First-principles data

- SiC (space group P63mc), B_Si at the (4,4) quadruple Shockley stacking fault (4SSF) on (0001), 4H structure, stacking in Zhdanov notation toward the Si-polar face, net charge -1, ΔE = E(site) − E(bulk h site on the polar fault's lower-energy side): r²SCAN (VASP) (remark: not checked against measurements; uncertain by about 0.01 eV from the potential step across the fault) relative energy of the site in a hexagonally stacked layer 0.9 Å from the fault centre towards the anion-terminated face 0.130 eV, site energy ΔE in a cubic stacking environment, 1.6 Å from the centre of the planar defect towards the cation-terminated face 0.164 eV, segregation energy E_seg (negative if favorable) in locally cubic stacking, 3.5 Å from the fault center on the anion-face side 0.173 eV, site energy ΔE in a cubic stacking environment, 4.1 Å from the centre of the planar defect towards the cation-terminated face 0.106 eV, segregation energy E_seg (negative if favorable) in locally cubic stacking, 13.5 Å from the fault center on the anion-face side 0.290 eV
- Ge (space group P63/mmc), substitutional Tl on the Ge site at the I3 (T2) (0001) stacking fault, q = -1, with respect to the same defect in the bulk: r²SCAN (VASP) (remark: not checked against measurements) site energy ΔE in a hexagonal (ABA) stacking environment, 1.2 Å from the central plane of the planar defect -0.006 eV, E_site at d = 2.1 Å from the fault center (cubic layer) 0.037 eV, E_site at d = 4.5 Å from the fault center (cubic layer) 0.039 eV, site energy ΔE in a hexagonal (ABA) stacking environment, 5.3 Å from the central plane of the planar defect 0.000 eV, site energy ΔE in a hexagonal (ABA) stacking environment, 11.1 Å from the central plane of the planar defect -0.004 eV
- GaAs (space group F-43m), carbon replacing arsenic at the intrinsic stacking fault on the (111) plane, q = -1, with respect to the same defect in the bulk on the polar fault's low-energy side: HSE06 on r²SCAN geometries (VASP) (remark: not checked against measurements; uncertain by about 0.005 eV from the potential step across the fault) relative energy of the site in a hexagonally stacked layer 0.4 Å from the fault centre towards the anion-terminated face 0.052 eV, site energy ΔE in a hexagonal (h) stacking environment, 2.9 Å from the centre of the planar defect towards the cation-terminated face 0.043 eV, segregation energy E_seg (negative if favorable) in locally cubic stacking, 3.7 Å from the fault center on the anion-face side 0.012 eV